crystal  space group  case  functional  remark  result
Ir  Fm-3m, #225  freestanding [111]-oriented nanowire, 0.92 nm in diameter,, longitudinal transport at 300 K, 31 atoms per period  r2SCAN meta-GGA  not checked against measurements; a lower magnetic state may have been missed; magnetic here, unlike the bulk, perhaps spuriously; functionals differ widely on its moments  ballistic conductance 5.94 G₀; ballistic conductance per cross-sectional area 0.693 ×10¹⁵ S/m²; ratio to the bulk's ballistic conductance per area 0.367; ratio to the bulk's conductivity (at the same constant relaxation time) 0.142; share of the ballistic conductance in the majority spin channel 57 %
Mo  Im-3m  free-standing 1.26 nm diameter [100] nanowire, 25 atoms per repeat, 300 K, current along the wire  PBEsol on rescaled r2SCAN geometries  not checked against measurements  ballistic conductance 24.3 G₀; ballistic conductance per cross-sectional area 1.54 ×10¹⁵ S/m²; ratio to the bulk's ballistic conductance per area 1.17; ratio to the bulk's conductivity (at the same constant relaxation time) 0.755
Pt  Fm-3m, #225  freestanding [100]-oriented nanowire, 1.48 nm in diameter,, longitudinal transport at 300 K, 45 atoms per period  DFT (PBEsol)  not checked against measurements; the k-mesh may miscount a channel  ballistic conductance (Fermi level shifted by -0.2 eV) 19.8 G₀; ballistic conductance (Fermi level shifted by -0.1 eV) 19.9 G₀; ballistic conductance (Fermi level shifted by +0.1 eV) 21.9 G₀; ballistic conductance (Fermi level shifted by +0.2 eV) 21.9 G₀
Au  Fm-3m  free-standing 1.32 nm diameter [100] nanowire, 32 atoms per repeat, 300 K, current along the wire  PBEsol on rescaled r2SCAN geometries  not checked against measurements  ballistic conductance (Fermi level shifted by -0.2 eV) 9.49 G₀; ballistic conductance (Fermi level shifted by -0.1 eV) 10.6 G₀; ballistic conductance (Fermi level shifted by +0.1 eV) 14.6 G₀; ballistic conductance (Fermi level shifted by +0.2 eV) 13.1 G₀
NiSi  Pnma, #62  freestanding [100]-oriented nanowire, 0.64 nm in diameter,, wire stoichiometry Ni7Si7, 14 atoms in the 1D unit cell, temperature 300 K, axial current flow  r2SCAN meta-GGA  not checked against measurements; partly reconstructed from the ideal cut; magnetic here, unlike the bulk, perhaps spuriously; functionals differ widely on its moments; another spin state competes  ballistic conductance 1.30 G₀; ballistic conductance per cross-sectional area 0.310 ×10¹⁵ S/m²; ratio to the bulk's ballistic conductance per area 0.478; ratio to the bulk's conductivity (at the same constant relaxation time) 0.188; share of the ballistic conductance in the majority spin channel 43 %
MoP  P-6m2, #187  freestanding [0001]-oriented nanowire, 0.48 nm in diameter,, wire stoichiometry Mo2P2, 4 atoms in the 1D unit cell, temperature 300 K, axial current flow  RPBE on rescaled r2SCAN geometries  not checked against measurements; partly reconstructed from the ideal cut; gapped, so only thermal carriers conduct and the value is very unsure  ballistic conductance 0.0023 G₀; ballistic conductance per cross-sectional area 0.0010 ×10¹⁵ S/m²; ratio to the bulk's ballistic conductance per area 0.0013; ratio to the bulk's conductivity (at the same constant relaxation time) 0.0004
Ru  P63/mmc, #194  freestanding [2-1-10]-oriented nanowire, 1.21 nm in diameter,, longitudinal transport at 300 K, 23 atoms per period  PBEsol + non-self-consistent spin-orbit coupling on rescaled r2SCAN geometries  not checked against measurements; functionals differ widely on its moments; its moments gain little, and may vanish with more k-points  ballistic conductance (Fermi level shifted by -0.2 eV) 19.5 G₀; ballistic conductance (Fermi level shifted by -0.1 eV) 19.5 G₀; ballistic conductance (Fermi level shifted by +0.1 eV) 21.4 G₀; ballistic conductance (Fermi level shifted by +0.2 eV) 22.7 G₀
TiAl  P4/mmm, #123  freestanding [001]-oriented nanowire, 0.95 nm in diameter,, indices of the four-atom cell, 18 atoms per repeat, as Al9Ti9, 300 K, current along the wire  RPBE on rescaled r2SCAN geometries  not checked against measurements; another spin state competes  ballistic conductance (Fermi level shifted by -0.2 eV) 4.27 G₀; ballistic conductance (Fermi level shifted by -0.1 eV) 3.56 G₀; ballistic conductance (Fermi level shifted by +0.1 eV) 3.37 G₀; ballistic conductance (Fermi level shifted by +0.2 eV) 2.97 G₀
TaAs  I41md  free-standing 0.62 nm diameter [100] nanowire, 6 atoms per repeat, as Ta3As3, 300 K, current along the wire  RPBE on rescaled r2SCAN geometries  not checked against measurements  ballistic conductance 5.00 G₀; ballistic conductance per cross-sectional area 1.25 ×10¹⁵ S/m²; ratio to the bulk's ballistic conductance per area 31.0; ratio to the bulk's conductivity (at the same constant relaxation time) 31.1
Al  Fm-3m, #225  freestanding [110]-oriented nanowire, 0.46 nm in diameter,, longitudinal transport at 300 K, 3 atoms per period  PBEsol on rescaled r2SCAN geometries  not checked against measurements  ballistic conductance (Fermi level shifted by -0.2 eV) 4.65 G₀; ballistic conductance (Fermi level shifted by -0.1 eV) 5.11 G₀; ballistic conductance (Fermi level shifted by +0.1 eV) 4.57 G₀; ballistic conductance (Fermi level shifted by +0.2 eV) 3.88 G₀
TiN  Fm-3m  free-standing 0.59 nm diameter [100] nanowire, 12 atoms per repeat, as Ti6N6, 300 K, current along the wire  r2SCAN meta-GGA  not checked against measurements  ballistic conductance 4.96 G₀; ballistic conductance per cross-sectional area 1.43 ×10¹⁵ S/m²; ratio to the bulk's ballistic conductance per area 1.27; ratio to the bulk's conductivity (at the same constant relaxation time) 0.965
Ta  Im-3m, #229  freestanding [110]-oriented nanowire, 0.44 nm in diameter,, longitudinal transport at 300 K, 4 atoms per period  PBEsol on rescaled r2SCAN geometries  not checked against measurements; run without spin, though it may be magnetic  ballistic conductance (Fermi level shifted by -0.2 eV) 3.95 G₀; ballistic conductance (Fermi level shifted by -0.1 eV) 3.99 G₀; ballistic conductance (Fermi level shifted by +0.1 eV) 3.76 G₀; ballistic conductance (Fermi level shifted by +0.2 eV) 3.61 G₀